Calculated properties

- HfV2O6 (Cm): r2SCAN+U Weiss temperature -5.6 K
- La8Bi3AsTe4 (R-3m): r2SCAN+rVV10 DOS at the Fermi level 0.47 per eV per atom
- FrKSnO3 (C2/c): r2SCAN meta-GGA m* of holes at 2° from the c-axis 0.74 mₑ, hole effective mass at 2 degrees from the direction perpendicular to the bc plane 26 mₑ, mh* along b 29 mₑ
- Sr2MgAg3Sb4 (P-4m2): r2SCAN+rVV10 Sr-site Vzz 1.48 ×10²¹ V/m², EFG asymmetry (Sr) 0.02, magnitude of the Sr quadrupole coupling constant 10.9 MHz, Sr NQR frequency ν_NQR (highest line) 1.82 MHz, Mg-site Vzz -0.34 ×10²¹ V/m², EFG asymmetry (Mg) 0.00